Q: What does r2SCAN+rVV10 give for MnIn2Se3S in P1?
A: The second-order elastic constant C24 is 2.3 GPa, the second-order elastic constant C25 is 0.0 GPa, the second-order elastic constant C26 is -1.8 GPa, the second-order elastic constant C34 is 2.4 GPa, the second-order elastic constant C35 is 2.4 GPa and the second-order elastic constant C36 is -0.9 GPa.